| compound | space group | theory | remark | phonon-limited resistivity at 300 K [μΩ cm] |
|---|---|---|---|---|
| Y2NiIn | P4/mmm | PBEsol | doubtful | 26.9 |